| Formula | Space group | System | Theory | Remark | Result |
|---|---|---|---|---|---|
| IrGaCa2O6 | P21/c, #14 | - | r2SCAN meta-GGA | - | rms displacement at 298 K (Ir, a) 0.051 Å; rms displacement at 298 K (Ir, b) 0.050 Å; rms displacement at 298 K (Ir, c) 0.049 Å; rms displacement at 298 K (O, a) 0.078 Å; rms displacement at 298 K (O, b) 0.079 Å; rms displacement at 298 K (O, c) 0.078 Å |
| TiYGe | I4/mmm, #139 | - | r2SCAN meta-GGA | - | mean on site force constant (Y) 112 N/m; mean on site force constant (Ti) 111 N/m; mean on site force constant (Ge) 118 N/m |
| AuHf | P4/nmm, #129 | - | r2SCAN meta-GGA | - | vibrational free energy (50 K) 19 meV/atom; vibrational free energy (100 K) 13 meV/atom; vibrational free energy (200 K) -14 meV/atom; vibrational free energy (298 K) -53 meV/atom; vibrational free energy (600 K) -216 meV/atom; vibrational free energy (1000 K) -493 meV/atom |
| Al6Ge5 | R-3c, #167 | - | r2SCAN meta-GGA | - | mean static permittivity 37.6; mean polar phonon 20 meV; mean phonon 25 meV |
| ScAuO2 | R-3m, #166 | at 600 K | r2SCAN meta-GGA | - | lattice thermal conductivity within one 100 nm grain (a) 5.6 W/(m K); lattice thermal conductivity within one 100 nm grain (b) 5.6 W/(m K); lattice thermal conductivity within one 100 nm grain (c) 6.4 W/(m K) |
| Si2Se3S | Cm, #8 | - | r²SCAN+rVV10 | without LO-TO splitting | highest zone-center phonon frequency 561 cm-1 |
| CaSO4·2H2O | C2/c, #15 | electrons in the conduction band | HSE06+SOC | - | Seebeck coefficient at 900 K (doping 1e+18 per cm³) -557 μV/K; Seebeck coefficient at 900 K (doping 1e+19 per cm³) -360 μV/K; Seebeck coefficient at 900 K (doping 1e+20 per cm³) -174 μV/K |
| kieserite-type CoSeO4·H2O | - | - | r²SCAN+U | - | theoretical least direct gap 3.48 eV |